r²SCAN on HSE06 geometries gives F on O's site in alpha-Al2O3 (space group R-3c) (charge 0, spin 1/2, about C2 symmetry, nucleus: O with 4 Al at 1.87 to 1.99 Å, 1.89 Å from the atom with the most spin, mean of 2 alike) (remark: this charge is never the stable one) a quadrupole coupling eQVzz/h of ¹⁷O of 2.69 MHz and a net spin on the atom (in its Voronoi cell) of 0.022 electrons.
HSE06 predicts that a magnesium substitutional on titanium in tetragonal strontium titanate (space group I4/mcm, No. 140) (charge -1, spin 1/2, about C1 symmetry, nucleus: O with 2 Ti at 1.90 to 2.06 Å and 4 Sr at 2.75 to 2.79 Å, 5.18 Å from the atom with the most spin) (remark: this charge is never the stable one; some of the distortion may be the host's own; the sign means little, as η is near 1) has a quadrupole coupling eQVzz/h of ¹⁷O of -1.19 MHz and a field-gradient asymmetry η of 0.96.
r²SCAN on HSE06 geometries gives the nitrogen-nitrogen pair (N_O–N_O) in monoclinic hafnium oxide (charge +1, spin 1/2, on the O site with 3 Hf at a mean 2.08 Å and the O site with 3 Hf at a mean 2.08 Å, about C1 symmetry, nucleus: O with 4 Hf at 2.15 to 2.26 Å, 5.03 Å from the atom with the most spin) a quadrupole coupling eQVzz/h of ¹⁷O of -0.83 MHz and a net spin on the atom (in its Voronoi cell) of 0.008 electrons.
r²SCAN on HSE06 geometries gives C on Si's site next to interstitial Cu in alpha-quartz SiO2 (space group P3221) (charge +2, spin 1/2, about C1 symmetry, nucleus: O with 2 Si at 1.63 to 1.65 Å, 2.41 Å from the atom with the most spin) a quadrupole coupling eQVzz/h of ¹⁷O of -4.41 MHz and a net spin on the atom (in its Voronoi cell) of 0.033 electrons.
r²SCAN on HSE06 geometries gives an oxygen divacancy (V_O–V_O) in monoclinic zirconia (space group P2_1/c, No. 14) (charge -1, spin 1/2, on the O site with 4 Zr at a mean 2.21 Å and the O site with 4 Zr at a mean 2.21 Å, about Ci symmetry, nucleus: O with 3 Zr at 2.05 to 2.15 Å, 3.69 Å from the atom with the most spin, mean of 2 alike) a quadrupole coupling eQVzz/h of ¹⁷O of -0.40 MHz and a net spin on the atom (in its Voronoi cell) of 0.014 electrons.
r²SCAN on HSE06 geometries gives a zinc divacancy (V_Zn–V_Zn) in IGZO (InGaZnO4) (space group P2/m, No. 10) (Ga and Zn ordered in rows, charge -1, spin 1/2, about C1 symmetry, nucleus: O with 1 O at 1.31 Å and 1 Ga at 2.00 Å, 1.31 Å from the atom with the most spin) a quadrupole coupling eQVzz/h of ¹⁷O of -13.8 MHz and a net spin on the atom (in its Voronoi cell) of 0.464 electrons.
r²SCAN on HSE06 geometries predicts that the oxygen-nitrogen pair (O_i–N_i) in 4H-silicon carbide (space group P6_3mc, No. 186) (4H polytype, charge 0, spin 1/2, about Cs symmetry, nucleus: O with 1 C at 1.36 Å and 3 Si at 1.81 to 2.10 Å, part of the defect, 2.11 Å from the atom with the most spin) (remark: this charge is never the stable one) has a quadrupole coupling eQVzz/h of ¹⁷O of -7.63 MHz and a net spin on the atom (in its Voronoi cell) of 0.082 electrons.
r²SCAN on HSE06 geometries predicts that the vacancy-carbon pair (V_O–C_O) in ordered Hf0.5Zr0.5O2 (space group Pc, No. 7) (polar orthorhombic phase, Hf and Zr in alternate (001) planes, charge +3, spin 1/2, on the O site with 1 Hf and 2 Zr at a mean 2.11 Å and the O site with 2 Hf and 1 Zr at a mean 2.11 Å, about C1 symmetry, nucleus: O with 2 Hf at 2.08 to 2.22 Å and 2 Zr at 2.14 to 2.25 Å, 4.23 Å from the atom with the most spin) has a quadrupole coupling eQVzz/h of ¹⁷O of -1.39 MHz and a net spin on the atom (in its Voronoi cell) of 0.021 electrons.